Simulation summary

We ran r2SCAN+U on monoclinic NaCa₂PuBr₈ (P2/m, no. 10) and found that its volume is 33.5 Å³/atom.
When C20H18N4O12S2 (P-1) is calculated with r2SCAN+rVV10, the volume is 9.6 Å³/atom.
When tetragonal Ba₂CdZnSb₂F₂ (P-4m2, no. 115) is calculated with r2SCAN+rVV10, the volume is 24.7 Å³/atom.
When orthorhombic K₂BeS₂ (Ibam, no. 72) is calculated with DFT-r2SCAN, the volume is 23.5 Å³/atom.
We ran DFT-r2SCAN on hexagonal La₂Zn₆Si₃ (P-62m, no. 189) and found that its volume is 18.6 Å³/atom.
We ran DFT-r2SCAN on tetragonal AuO (I4₁/a, no. 88) and found that its volume is 14.3 Å³/atom.
When tetragonal WCr₂Ni₉ (P4/mmm, no. 123) is calculated with DFT-r2SCAN, the volume is 11.3 Å³/atom.
When cubic Ra₂CeRuO₆ (Fm-3m, no. 225) is calculated with DFT-r2SCAN, the volume is 15.4 Å³/atom.
We ran DFT-r2SCAN on orthorhombic In₂CrNpO₈ (Cmmm, no. 65) and found that its volume is 12.3 Å³/atom.
When rhombohedral Mn₂Rh₄GaGe (R-3m, no. 166) is calculated with DFT-r2SCAN, the volume is 13.7 Å³/atom.
When triclinic (H₃O)K₂UO₂(C₂O₄)₂(HSeO₃)·H₂O (P-1, no. 2) is calculated with r2SCAN+U, the volume is 13.1 Å³/atom.
We ran r2SCAN+rVV10 on orthorhombic KGaSb₄ (Pnma, no. 62) and found that its volume is 32.4 Å³/atom.
We ran DFT-r2SCAN on orthorhombic NiCuAl (Pnma, no. 62) and found that its volume is 11.8 Å³/atom.
When MgCuAgGa (F-43m) is calculated with DFT-r2SCAN, the volume is 15.4 Å³/atom.
When monoclinic Zr₂CoAs (P2₁/m, no. 11) is calculated with DFT-r2SCAN, the volume is 17.7 Å³/atom.
When monoclinic PuS₂Cl₂ (C2/m, no. 12) is calculated with r2SCAN+rVV10, the volume is 26.4 Å³/atom.
We ran DFT-r2SCAN on monoclinic Ni₄GeB (C2/c, no. 15) and found that its volume is 10.3 Å³/atom.
When orthorhombic TbNpPo₄ (Imm2, no. 44) is calculated with r2SCAN+rVV10, the volume is 33.5 Å³/atom.
When rhombohedral FrNiAsO₄ (R-3, no. 148) is calculated with r2SCAN+U, the volume is 17.2 Å³/atom.
When triclinic Cd₂P₂O₇·2H₂O (P-1, no. 2) is calculated with DFT-r2SCAN, the volume is 10.6 Å³/atom.
When CaScMg4 (F-43m) is calculated with DFT-r2SCAN, the volume is 25.6 Å³/atom.
We ran r2SCAN+rVV10 on monoclinic Fr₂Hg₃Po₂ (C2/m, no. 12) and found that its volume is 41.5 Å³/atom.
We ran r2SCAN+U on monoclinic BaCuInF₇ (C2/c, no. 15) and found that its volume is 14.2 Å³/atom.
We ran r2SCAN+rVV10 on monoclinic K₄HI₂Cl (P2/m, no. 10) and found that its volume is 34.8 Å³/atom.
We ran DFT-r2SCAN on Ti3FeCu2Al3 (P-62m) and found that its volume is 14.4 Å³/atom.
We ran r2SCAN+rVV10 on monoclinic C₁₀H₈Br₂HgN₂S₂ (C2/c, no. 15) and found that its volume is 14.2 Å³/atom.
We ran DFT-r2SCAN on Mo3Al2C (P4132) and found that its volume is 13.4 Å³/atom.
When FrN4 (P6/mmm) is calculated with r2SCAN+rVV10, the volume is 20.9 Å³/atom.
We ran r2SCAN+rVV10 on monoclinic Tl₂MnV₂Se₆ (C2/m, no. 12) and found that its volume is 24.2 Å³/atom.
When orthorhombic Pd₄Au₅ (Immm, no. 71) is calculated with DFT-r2SCAN, the volume is 16.3 Å³/atom.
We ran r2SCAN+rVV10 on K3Ac2InS6 (C2/m) and found that its volume is 28.4 Å³/atom.
We ran DFT-r2SCAN on monoclinic Sr₃PdIn₃ (C2/m, no. 12) and found that its volume is 31.3 Å³/atom.